Calculated properties

isolated TiO2(001) slab of 6 cation layers cleaved from bulk anatase (I41/amd), 2×2 cell, with 1 × (O replaced by 2 F) on each face per 57 Å² cell; r2SCAN+rVV10 (remark: not checked against measurements); diagonal component of the surface stress tensor along the 7.55 Å cell edge (tension positive) -0.95 N/m; in-plane surface stress normal to the 7.55 Å lattice vector (positive = tensile) 4.12 N/m; absolute off-diagonal component of the surface stress tensor, with one axis along the 7.55 Å cell edge 0.00 N/m